First-principles data

compound & space group & functional & Im ε_inter at ħω = 3 eV & Im ε_inter at ħω = 5 eV \\
\hline
BiHfSe & P3m1 & r²SCAN+rVV10 & 8.7 & 6.3 \\